First-principles data

[LDA] PbZn3TeS3 (Pm): CBM effective mass = 0.33 m₀
[HSE06] Cd6S3SeTe2 (P3m1): CBM effective mass = 0.13 m₀
[rev-vdW-DF2] ScClI2 (C2/m) (remark: doubtful): CBM effective mass = 1.48 m₀
[HSE06] Pb2CdSn3S6 (C2/m): CBM effective mass = 0.20 m₀